amorphous InGaZnO4 of low density (5.53 g/cm³), In atom (bonded to 6 O at 2.08 to 2.55 Å), defect-free, quenched sample 8
functional: LAK on r2SCAN geometries
remark: such values missed their lab check, which had only other elements; a learned potential made the glass
¹¹⁵In NQCC (C_Q): -187 MHz

amorphous In-Ga-Zn oxide (In:Ga:Zn = 5:1:3), In atom (bonded to 6 O at 2.16 to 2.40 Å), defect-free, quenched sample 1
functional: r2SCAN with semicore states
remark: such values missed their lab check, which had only other elements; a learned potential made the glass
¹¹⁵In NQCC (C_Q): 177 MHz

non-crystalline In–Ga–Zn oxide with [In]:[Ga]:[Zn] = 2:1:1, In atom (bonded to 5 O; to 6 O without the defect; 2.62 Å from the defect) at an O vacancy holding one H (charge +1; as H on metal; the missing O was bonded to 3 In and 1 Zn; nearest metals Zn at 1.9 Å, In at 2.2 Å, In at 2.4 Å, In at 2.6 Å and In at 3.5 Å)
functional: r2SCAN
remark: such values missed their lab check, which had only other elements; a learned potential made the glass
¹¹⁵In NQCC (C_Q): 265 MHz
EFG tensor asymmetry: 0.68

amorphous In-Ga oxide (In:Ga = 1:2), In atom (bonded to 5 O and 1 H; to 6 O without the defect; 1.87 Å from the defect) at interstitial H (charge -1; as H on metal; nearest metals Ga at 1.8 Å, In at 1.9 Å, In at 2.7 Å, Ga at 2.9 Å and Ga at 3.4 Å)
functional: HSE06 on r2SCAN geometries
remark: such values missed their lab check, which had only other elements; a learned potential made the glass; usually not the lowest form at this charge
¹¹⁵In NQCC (C_Q): -141 MHz

non-crystalline In–Ga–Zn oxide with [In]:[Ga]:[Zn] = 2:1:2, In atom (bonded to 5 O at 2.08 to 2.16 Å), defect-free, quenched sample 2
functional: r2SCAN with semicore states
remark: such values missed their lab check, which had only other elements; a learned potential made the glass
¹¹⁵In NQCC (C_Q): 124 MHz

non-crystalline In–Ga–Zn oxide with [In]:[Ga]:[Zn] = 10:1:1, In atom (bonded to 4 O; 2.49 Å from the defect) at an O vacancy holding two H (charge 0; as two H on metals; the missing O was bonded to 3 In; nearest metals In at 1.7 Å, In at 2.3 Å, In at 2.3 Å, In at 3.1 Å and In at 3.6 Å)
functional: LAK on r2SCAN geometries
remark: such values missed their lab check, which had only other elements; a learned potential made the glass
¹¹⁵In NQCC (C_Q): 329 MHz

In2O3 (amorphous), In atom (bonded to 5 O; 3.44 Å from the defect) at interstitial H (charge -1; as H on metal; nearest metals In at 1.8 Å, In at 1.9 Å, In at 3.2 Å, In at 3.3 Å and In at 3.4 Å)
functional: HSE06 on r2SCAN geometries
remark: such values missed their lab check, which had only other elements; a learned potential made the glass; usually not the lowest form at this charge; includes a lasting rearrangement of the glass
¹¹⁵In NQCC (C_Q): -230 MHz

non-crystalline In–Ga–Zn oxide with [In]:[Ga]:[Zn] = 4:2:3, In atom (bonded to 5 O; 3.83 Å from the defect) at an O vacancy holding one H (charge +1; as H on metal; the missing O was bonded to 3 In; nearest metals In at 2.0 Å, In at 2.5 Å, Zn at 2.8 Å, In at 2.9 Å and In at 3.3 Å)
functional: r2SCAN
remark: such values missed their lab check, which had only other elements; a learned potential made the glass
¹¹⁵In NQCC (C_Q): 353 MHz
EFG tensor asymmetry: 0.28

non-crystalline In–Ga–Zn oxide with [In]:[Ga]:[Zn] = 4:1:1, In atom (bonded to 6 O; to 5 O without the defect; 2.76 Å from the defect) at interstitial H (charge +1; as a hydroxyl; nearest metals Zn at 2.2 Å, Zn at 2.3 Å, In at 2.7 Å, In at 2.7 Å and In at 2.8 Å)
functional: LAK on r2SCAN geometries
remark: such values missed their lab check, which had only other elements; a learned potential made the glass; includes a lasting rearrangement of the glass
¹¹⁵In NQCC (C_Q): 315 MHz

amorphous In-Ga-Zn oxide (In:Ga:Zn = 1:3:2), In atom (bonded to 5 O; 3.40 Å from the defect) at an O vacancy holding two H (charge 0; as two H on metals; the missing O was bonded to 2 In, 1 Ga and 1 Zn; nearest metals In at 1.6 Å, Ga at 1.8 Å, Zn at 2.7 Å, In at 3.3 Å and Ga at 3.8 Å)
functional: HSE06 on r2SCAN geometries
remark: such values missed their lab check, which had only other elements; a learned potential made the glass; the structure isn't a minimum in HSE06; includes a lasting rearrangement of the glass
¹¹⁵In NQCC (C_Q): -225 MHz

non-crystalline In–Ga–Zn oxide with [In]:[Ga]:[Zn] = 1:3:6, In atom (bonded to 6 O; 3.85 Å from the defect) at an O vacancy holding one H (charge +1; as H on metal; the missing O was bonded to 1 In, 1 Ga and 2 Zn; nearest metals Ga at 1.9 Å, Zn at 2.0 Å, Zn at 2.4 Å, In at 2.8 Å and Zn at 3.6 Å)
functional: LAK on r2SCAN geometries
remark: such values missed their lab check, which had only other elements; a learned potential made the glass; the sign means little, as η is near 1
¹¹⁵In NQCC (C_Q): -173 MHz

amorphous In-Ga-Zn oxide (In:Ga:Zn = 1:2:1), In atom (bonded to 5 O; 2.87 Å from the defect) at an O vacancy holding one H (charge +1; as H on metal; the missing O was bonded to 1 In and 2 Ga; nearest metals Ga at 1.9 Å, In at 2.0 Å, Ga at 2.9 Å, In at 3.1 Å and Zn at 3.3 Å)
functional: LAK on r2SCAN geometries
remark: such values missed their lab check, which had only other elements; a learned potential made the glass; includes a lasting rearrangement of the glass
¹¹⁵In NQCC (C_Q): 209 MHz

amorphous InGaO_x (In/Ga = 2/1), In atom (with a share of the trapped electrons; neighbours O at 2.16, 2.16, 2.22 and 2.24 Å; nearest metal Ga at 2.92 Å; 2.13 Å from the defect) at an O vacancy (charge 0; the missing O was bonded to 1 In and 2 Ga; nearest metals Ga at 2.0 Å, In at 2.1 Å, Ga at 2.3 Å, In at 2.4 Å and In at 3.2 Å)
functional: r2SCAN
remark: such values missed their lab check, which had only other elements; a learned potential made the glass
¹¹⁵In NQCC (C_Q): -64 MHz
EFG tensor asymmetry: 0.87

non-crystalline In–Ga–Zn oxide with [In]:[Ga]:[Zn] = 1:1:4, In atom (bonded to 6 O; 3.30 Å from the defect) at interstitial H (charge +1; as a hydroxyl; nearest metals Zn at 2.5 Å, In at 2.6 Å, Ga at 2.7 Å, In at 2.8 Å and Zn at 2.9 Å)
functional: LAK on r2SCAN geometries
remark: such values missed their lab check, which had only other elements; a learned potential made the glass; the sign means little, as η is near 1
¹¹⁵In NQCC (C_Q): 108 MHz

non-crystalline In–Ga–Zn oxide with [In]:[Ga]:[Zn] = 3:2:1, In atom (bonded to 4 O; to 5 O without the defect; 2.64 Å from the defect) at an O vacancy (charge +2; the missing O was bonded to 2 In and 1 Zn; nearest metals In at 2.3 Å, In at 2.6 Å, Zn at 2.8 Å, Ga at 2.9 Å and Ga at 3.4 Å)
functional: r2SCAN
remark: such values missed their lab check, which had only other elements; a learned potential made the glass
¹¹⁵In NQCC (C_Q): 200 MHz
EFG tensor asymmetry: 0.67

amorphous InZnO_x (In/Zn = 1/5), In atom (bonded to 5 O; 2.70 Å from the defect) at interstitial H (charge -1; as a hydroxyl; nearest metals Zn at 2.4 Å, Zn at 2.5 Å, Zn at 2.5 Å, Zn at 2.6 Å and Zn at 2.7 Å)
functional: LAK on r2SCAN geometries
remark: such values missed their lab check, which had only other elements; a learned potential made the glass; metals trap two of the electrons, and in HSE06 such forms are almost never as stable as charge +1; includes a lasting rearrangement of the glass
¹¹⁵In NQCC (C_Q): -359 MHz